DFT results

According to r2SCAN+rVV10, AsGaO2S (P4mm) has a volume of 14.1 Å³/atom.
At the SevenNet-l3i5 (machine-learned potential) level, LaAgSeTe (R-3m) shows a shear modulus (Hill average) of 7.22 GPa, a Young's modulus (Hill average) of 20.55 GPa, an elastic constant C11 of 61.28 GPa, an elastic constant C12 of 42.28 GPa, an elastic constant C13 of 36.02 GPa and an elastic constant C33 of 54.91 GPa.